Simulation summary

SrPdCdGa2 (110) (P4/nmm, no. 129) (film 8.8 angstroms in thickness) was studied in PBEsol, where its work function φ equals 3.6 eV. Within PBEsol, Rh2CoNi2Al5 (100) (C2/m, no. 12) (film 17.6 angstroms in thickness) is found to have a work function φ of 4.4 eV.